Calculations on a pair made of substitutional Ca on the Ga site and substitutional Mn on the Ga site in α-gallium mononitride (charge -1, spin 2, about Cs symmetry, nucleus: Ga with 4 N at 1.90 to 1.96 Å, 3.29 Å from the atom with the most spin, mean of 2 alike) with HSE06 hybrid DFT (remark: the isotropic part lacks core polarization) yield a principal ⁶⁹Ga hyperfine value (smallest in size) of 9.93 MHz, a principal ⁶⁹Ga hyperfine value (middle in size) of 10.6 MHz and a principal ⁶⁹Ga hyperfine value (largest in size) of 12.4 MHz.
With ωB97M-V//ωB97X-D3(BJ), we obtain for the product complex of the gas-phase silylation Pt(CH3)2(cod) + Si2Cl6 → Pt(SiCl3)(CH3)(cod) + SiCl3CH3 (singlet; cod: 1,5-cyclooctadiene) (remark: not checked against measurements) an enthalpy at 298 K relative to the separated reactants of -192.3 kJ/mol.
With r2SCAN+rVV10, we obtain for Nb 3-mer on Si(111) with a complete CH<sub>3</sub> termination of one CH<sub>3</sub> on every top Si atom (remark: this method missed its lab check; reactions weren't searched for, so a lower one may exist) an energy of a form that breaks surface bonds, relative to the lowest intact form of -5.80 eV.
With PBEsol on HSE06 geometries, we obtain for vanadium (V, which isn't a vacancy) on Ge's site in rutile GeO2 [P42/mnm] (charge 0, spin 1/2, about D2h symmetry, nucleus: Ge with 6 O at 1.87 to 1.91 Å, 3.44 Å from the atom with the most spin, mean of 4 alike) a quadrupole coupling eQVzz/h of ⁷³Ge of 16.2 MHz and a net spin on the atom (in its Voronoi cell) of 0.000 electrons.
With ωB97X-D3(BJ), we obtain for the gas-phase ligand-exchange TS for Al(CH<sub>3</sub>)<sub>2</sub>Cl + SnCl<sub>4</sub> → Al(CH<sub>3</sub>)Cl<sub>2</sub> + Sn(CH<sub>3</sub>)Cl<sub>3</sub> (S = 0 pathway) a magnitude of the imaginary frequency of 110 cm-1, a Cl-Sn distance (additional bond between the two reactants) of 2.61 Å, a Cl-Sn Mayer bond order (additional bond between the two reactants) of 0.47 and a total Hirshfeld charge on the first reactant's atoms of 0.10 e.
With r2SCAN meta-GGA, we obtain for Os diffusion via vacancies in orthorhombic zirconium disilicide (ZrSi<sub>2</sub>) [Cmcm, No. 63] (on Zr's site, paired with a Zr vacancy, axes c < a < b) a Bader charge of Os (at the transition state) of -2.40 e, a magnetic moment of Os (at the transition state) of 0 μB, a relaxation volume (at the transition state) of 14.2 Å³, a shortest Os-Si distance (at the transition state) of 2.30 Å and a shortest Os-Zr distance (at the transition state) of 2.68 Å.
Calculations on N on the B site in h-boron nitride (at the measured lattice, charge +1, spin 1/2, about D3h symmetry, nucleus: B with 3 N at 1.42 to 1.48 Å, 2.5 Å from the atom with the most spin, mean of 6 alike) with r2SCAN on HSE06 geometries yield a quadrupole coupling eQVzz/h of ¹¹B of 3.44 MHz and a net spin on the atom (in its Voronoi cell) of 0.012 electrons.
Calculations on the etch step (*Si)SiH3 → *SiH + SiH2(g) (SiH2 leaving; once the site has reacted with 2 H2) on Si0.5Ge0.5(100)-(2×1), with one H on each dimer atom (at the Si that starts bonded to H at 1.48, H at 1.49, H at 1.49 and Si at 2.35 Å, whose 1.48 Å bond breaks, whose 2.35 Å bond breaks, 1.22 nm² cell) with r2SCAN+rVV10 (remark: its k-points omit Γ, so the gap may be too wide; one random arrangement of the alloy) yield a theoretical gap of the thin slab with its surface states (before the step) of 1.80 eV.